| Compound | Symmetry | Theory | ΔH_mix relative to PbSe (Fm3̄m) and PbTe (Fm3̄m) [meV/atom] |
|---|---|---|---|
| Pb₂TeSe | P4/mmm | PBE | 32.49 |